Crystal	Space group	Case	Method	Remark	Formation energy with Fermi level in mid gap [eV]
R-diniobium pentoxide	No. 12	titanium-on-niobium substitution, at the chemical potential limit most favorable to the defect	r²SCAN with HSE06 band edges	further charges may be stable	1.04
δ-uranic oxide	-	tungsten-on-uranium substitution, in equilibrium with the host's decomposition products	r²SCAN with HSE06 band edges	further charges may be stable; The perfect crystal gains by a distortion that a defect or a carrier set off in another calculation, so it is probably unstable at 0 K, and these numbers are for the undistorted form	0.74
rutile-type zinc(II) fluoride	-	hydrogen interstitial defect, at the chemical potential limit most favorable to the defect	r²SCAN with HSE06 band edges	-	0.53
Ba3Sr3Sb2N2	P63/mmc	Mn on Sr's site, in the growth that favours it most	r²SCAN+rVV10 with HSE06 band edges	further charges may be stable	0.90